Simulation summary

(1 0 0) Co1 Cu2 surface [I4/mmm, No. 139], 3.7 Å film by PBE → work function 4.11 eV
Se4 Sn1 Ta1 [P2/m, No. 10], two-dimensional structure, 4 layers by LDA → work function 5.54 eV